Computed values

1. GaAs (F-43m) with Y on 1.56% of the Ga sites (3.4×10²⁰ cm⁻³), periodic array of neutral dopants, at the undoped r2SCAN lattice, no spin-orbit coupling: r²SCAN (remark: not checked against measurements) energy of the conduction valley at L relative to the band edge (undoped host) 0.410 eV, change on doping in the energy of the conduction valley at L relative to the band edge -0.004 eV
2. F-43m GaAs with [Y_Ga] = 1.4×10²¹ cm⁻³ (6.25% of Ga sites), neutral dopants in a periodic supercell, undoped r2SCAN lattice parameters, without SOC: LAK on r2SCAN geometries (remark: not checked against measurements) energy of the conduction valley at L relative to the band edge (undoped host) 0.276 eV, change on doping in the energy of the conduction valley at L relative to the band edge -0.060 eV
3. F-43m GaSb with [C_Sb] = 1.1×10²¹ cm⁻³ (6.25% of Sb sites), neutral dopants in a periodic supercell, lattice constants fixed at the undoped r2SCAN+rVV10 values, without SOC: LAK on r2SCAN geometries (remark: not checked against measurements) energy of the conduction valley at L relative to the band edge (undoped host) 0.132 eV, change on doping in the energy of the conduction valley at L relative to the band edge 0.377 eV, energy of the conduction valley at 0.81 of the way from Γ to X relative to the band edge (undoped host) 0.467 eV, change on doping in the energy of the conduction valley at 0.81 of the way from Γ to X relative to the band edge 0.446 eV
4. F-43m GaAs containing 6.9×10²⁰ cm⁻³ of Pb_Ga defects (3.12% of Ga sites), neutral dopants in a periodic supercell, undoped r2SCAN lattice parameters, without SOC: LAK on r2SCAN geometries (remark: not checked against measurements; its carriers are neither clearly free nor bound) energy of the conduction valley at L relative to the band edge (undoped host) 0.269 eV
5. F-43m GaP containing 7.7×10²⁰ cm⁻³ of C_P defects (3.12% of P sites), neutral dopants in a periodic supercell, undoped r2SCAN lattice parameters, without SOC: TASK on r2SCAN geometries (remark: not checked against measurements) energy of the conduction valley at L relative to the band edge (undoped host) 0.232 eV, change on doping in the energy of the conduction valley at L relative to the band edge -0.051 eV, energy of the conduction valley at Γ relative to the band edge (undoped host) 0.797 eV, change on doping in the energy of the conduction valley at Γ relative to the band edge -0.090 eV
6. GaP (F-43m) with Si on 6.25% of the Ga sites (1.5×10²¹ cm⁻³), periodic array of neutral dopants, at the undoped r2SCAN lattice, no spin-orbit coupling: HSE06 on r2SCAN geometries (remark: not checked against measurements) energy of the conduction valley at L relative to the band edge (undoped host) 0.238 eV, change on doping in the energy of the conduction valley at L relative to the band edge -0.025 eV, energy of the conduction valley at Γ relative to the band edge (undoped host) 0.505 eV, change on doping in the energy of the conduction valley at Γ relative to the band edge 0.102 eV
7. SiGe (F-43m) with Mn on 3.12% of the Ge sites (7.3×10²⁰ cm⁻³), ordered alloy, periodic array of neutral dopants, at the undoped r2SCAN lattice, no spin-orbit coupling: HSE06 on r2SCAN geometries (remark: not checked against measurements) energy of the conduction valley at L relative to the band edge (undoped host) 0.427 eV, change on doping in the energy of the conduction valley at L relative to the band edge 0.045 eV
8. GaP (F-43m) with B on 3.12% of the Ga sites (7.7×10²⁰ cm⁻³), periodic array of neutral dopants, at the undoped r2SCAN lattice, no spin-orbit coupling: HSE06 on r2SCAN geometries (remark: not checked against measurements) energy of the conduction valley at L relative to the band edge (undoped host) 0.240 eV, change on doping in the energy of the conduction valley at L relative to the band edge -0.033 eV, energy of the conduction valley at Γ relative to the band edge (undoped host) 0.508 eV, change on doping in the energy of the conduction valley at Γ relative to the band edge 0.020 eV
9. V-substituted SiGe (F-43m, 3.12% V occupancy on the Ge site, 7.3×10²⁰ cm⁻³), ordered alloy phase, periodic dopants in the neutral charge state, undoped r2SCAN lattice vectors, spin-orbit effects omitted: TASK on r2SCAN geometries (remark: not checked against measurements) energy of the conduction valley at L relative to the band edge (undoped host) 0.541 eV